DFT results

- TaNb4Fe (C2/m): HSE12s (remark: doubtful) ΔH_mix relative to Ta5Fe (C2/m) and Nb5Fe (C2/m) 10.20 meV per atom